1. cubic AlIn$_3$As$_4$ (space group P$\bar{4}$3m), Re on the In site, chemically ordered alloy: r2SCAN+rVV10 with HSE06 band edges (remark: spin-orbit coupling matters here, and is left out; less sure for a partly filled d or f shell) (+/0) level relative to the valence band maximum 0.58 eV, (+/0) level's depth below the conduction band minimum 0.45 eV